Task: estimate the PET-MAD-S 1.6 (machine-learned potential) result for TiMo3 in Immm.
Answer: formation energy -0.15 eV/atom

Q: What does vdW-DF-cx give for NiAs-type beryllium telluride in P6₃/mmc?
A: The formation energy is 0.04 eV/atom.

Q: What does GGA-PBEsol give for Ag₂CdGeSe₃Te in Cm?
A: The formation energy is -0.21 eV/atom.

Q: What does HSE give for ZrCu₅P in P4/mmm?
A: The formation energy is 0.12 eV/atom.

Q: What does r²SCAN give for KGaO₂ (potassium metagallate) in P6₃/mmc?
A: The formation energy is -1.90 eV/atom.

Q: What does r2SCAN+D3(BJ)-ATM give for SrTeSO₆ in R3?
A: The formation energy is -1.49 eV/atom.

Task: estimate the LDA result for Y3O in P6322 (remark: doubtful: it includes the strain energy of another functional's geometry).
Answer: formation energy -1.56 eV/atom

Task: estimate the r2SCAN+D3(BJ) result for Zn₂HfSnO₆ in P2₁/c (remark: doubtful: it includes the strain energy of another functional's geometry).
Answer: formation energy -2.29 eV/atom

Q: What does GGA-PBEsol give for TiHf₂V in F4̄3m?
A: The formation energy is 0.23 eV/atom.

Q: What does rVV10 give for NiCuAl₂ in I4̄m2?
A: The formation energy is -0.37 eV/atom.

Q: What does r²SCAN give for Ge₄Si in R3m?
A: The formation energy is 0.01 eV/atom.

Task: estimate the r2SCAN-L result for CaZnW₂O₈ in I4̄.
Answer: formation energy -2.35 eV/atom

Q: What does mBEEF give for SrCa₂P₂ in P3̄m1?
A: The formation energy is -1.30 eV/atom.

Task: estimate the PET-OMat-S+D3(BJ) (machine-learned potential) result for BaIn₂P₂ in R3̄m.
Answer: formation energy -0.58 eV/atom

Task: estimate the SCAN result for Mo₂WAl₉ in Fmmm.
Answer: formation energy -0.24 eV/atom

Task: estimate the GGA-PBEsol result for BeCdSi₂As₄ in I4̄.
Answer: formation energy -0.11 eV/atom